{"compound": "Sr6Ni5O15", "space_group": "R-3, no. 148", "method": "r2SCAN+U", "mean atomic volume [Å3/atom]": 12.4}
{"compound": "Sc4TaN5", "space_group": "I4/m, no. 87", "system": "(310) slab", "method": "DFT-r2SCAN", "γ_surf [J m⁻²]": 1.49}
{"compound": "Li2CrO3", "space_group": "C2/m, no. 12", "method": "harmonic phonons (r2SCAN+U, with PBEsol+U's Born charges)", "r2SCAN+U frequency of the lowest zone-center optical mode (imaginary reported as negative) [cm-1]": 182, "r2SCAN+U wavenumber of the highest optical mode at Γ excluding the non-analytical term [cm-1]": 663, "lowest phonon frequency at cell-doubling wave vectors (r2SCAN+U, negative if imaginary) [cm-1]": 88, "frequency of the most unstable phonon mode from r²SCAN+U (negative, or 0 if all modes are stable) [cm-1]": 0, "highest r2SCAN+U phonon frequency [cm-1]": 733, "r²SCAN+U mean phonon frequency ⟨ω⟩ [cm-1]": 403}
{"compound": "MgGa2Se2Br2", "space_group": "R-3m, no. 166", "method": "r2SCAN+rVV10", "compression modulus [GPa]": 27}
{"compound": "Cu4Sn11Te13", "space_group": "P-3m1, no. 164", "method": "DFT-r2SCAN", "ΔEf [eV atom⁻¹]": -0.18}
{"compound": "MoTeSe", "space_group": "P-3m1, no. 164", "system": "temperature: 300", "method": "derived from AMSET without the carriers' screening of phonons (r2SCAN's bands fitted to HSE06's, with spin-orbit coupling), and from the phonons' Boltzmann equation (r2SCAN+rVV10)", "maximum n-type thermoelectric figure of merit at 900 K (κL scaled from 300 K)": 0.89}
{"compound": "BAs", "space_group": "P42/mnm", "system": "carriers: holes", "method": "a thermal average over PBEsol's bands (fitted to HSE06's, with spin-orbit coupling)", "hole conductivity effective mass (HSE06 bands) [m0]": 0.385}
{"compound": "MgV2Pt3Ge3", "space_group": "Imm2", "method": "SCAN", "D_calc [g/cm3]": 10.23}
{"compound": "InSiAsS", "space_group": "R3m, no. 160", "method": "HSE06 with spin-orbit coupling where it matters, over all directions", "electron band mass [m0]": 0.35}
{"compound": "SrIr2O4", "space_group": "Pnma, no. 62", "method": "DFT-r2SCAN", "compression modulus [GPa]": 202}
{"compound": "CsAlBi4", "space_group": "Pnma, no. 62", "method": "r2SCAN+rVV10", "shear modulus μ [GPa]": 13, "Young's modulus E [GPa]": 34}
{"compound": "Sc2Se", "space_group": "P-3m1", "method": "DFT-r2SCAN", "shear modulus μ [GPa]": 40, "Young's modulus E [GPa]": 101}
{"compound": "WOF2", "space_group": "I4/mcm, no. 140", "method": "r2SCAN+U", "ΔEf [eV atom⁻¹]": -2.37}
{"compound": "Sn7Ir3O20", "space_group": "Cmmm, no. 65", "system": "temperature: 300", "method": "Boltzmann equation in r2SCAN", "remark": "without scattering by spins", "r2SCAN direction-averaged lattice thermal conductivity κL at 300 K [W m⁻¹ K⁻¹]": 29.7, "r2SCAN BTE phonon thermal conductivity κph in the direction of poorest heat conduction at 300 K [W m⁻¹ K⁻¹]": 26.82, "κL anisotropy (max/min) at 300 K from the r²SCAN phonon BTE": 1.31}
{"compound": "CsAsTe", "space_group": "P-421c", "system": "temperature: 300", "method": "Boltzmann equation in r2SCAN+rVV10", "mean κ_lat at T = 300 K obtained by solving the phonon Boltzmann equation with r2SCAN force constants [W m⁻¹ K⁻¹]": 0.22, "r2SCAN BTE phonon thermal conductivity κph in the direction of poorest heat conduction at 300 K [W m⁻¹ K⁻¹]": 0.14, "κL anisotropy (max/min) at 300 K from the r²SCAN phonon BTE": 1.81, "mean relative phonon linewidth at 300 K (dispersion-corrected r2SCAN) [%]": 7.3, "relative coherence contribution to the lattice thermal conductivity at 300 K (dispersion-corrected r2SCAN) [%]": 54}
{"compound": "KAlTi7O16", "space_group": "Pm, no. 6", "method": "B3LYP", "remark": "without LO-TO splitting", "top zone-centre optical mode [cm-1]": 807}
{"compound": "Na2S3", "space_group": "C2, no. 5", "method": "r2SCAN+rVV10", "D_calc [g/cm3]": 2.18, "formation energy ΔEcp relative to the most competing phases [meV atom⁻¹]": 16, "energy of cohesion [eV atom⁻¹]": 3.12}
{"compound": "BeCdAs4", "space_group": "F222, no. 22", "method": "r2SCANh", "ΔEf [eV atom⁻¹]": -0.09}
{"compound": "ScHf2B2N2", "space_group": "P63/mmc", "method": "optB86b-vdW", "mean atomic volume [Å3/atom]": 10.8}
{"compound": "LiBO2", "space_group": "R-3c, no. 167", "method": "HSE06, on the structure from r2SCAN", "high-frequency dielectric constant (HSE06)": 2.55}
{"compound": "HfO2", "space_group": "Pbcn, no. 60", "method": "DD-r2SCANH with spin-orbit coupling", "excess of the smallest direct bandgap over the fundamental bandgap at the DD-r2SCANH level [eV]": 0.04}
{"compound": "K2AgAlAs2", "space_group": "Cmce, no. 64", "method": "DFT-HSE06", "mean atomic volume [Å3/atom]": 25.4}
{"compound": "ZnSb2", "space_group": "P4_32_12, no. 96", "method": "r2SCAN+rVV10", "D_calc [g/cm3]": 6.39, "energy of cohesion [eV atom⁻¹]": 2.41}
{"compound": "GaAl(BO3)2", "space_group": "R-3, no. 148", "system": "gap: G0W0", "method": "MPB, on r2SCAN with the gap of G0W0@r2SCAN", "lower wavelength bound of a waveguide's anomalous-dispersion regime [nm]": 470}